Computed values

r2SCAN meta-GGA run on Sr3AsN [Pnma] finished: ΔE_f = -1.10 eV per atom
r²SCAN+rVV10 run on BiScO2 [Fmm2] finished: ΔE_f = -2.65 eV per atom
r²SCAN+U run on CuFeHf2O6 [P-31m] finished: ΔE_f = -2.53 eV per atom
r2SCAN meta-GGA run on ZnInHfN3 [P6_3mc] finished: ΔE_f = -0.76 eV per atom
r2SCAN meta-GGA run on AlRuO4 [P2/c] finished: ΔE_f = -1.96 eV per atom
LAK run on Rb3Na2SiP3 [Pnma] finished: ΔE_f = -0.53 eV per atom
r²SCANh run on CrNb12O9 [I4mm] finished: ΔE_f = -1.75 eV per atom
r2SCAN meta-GGA run on ordered CsGe0.5Si0.5 [P-42c] finished: ΔE_f = -0.24 eV per atom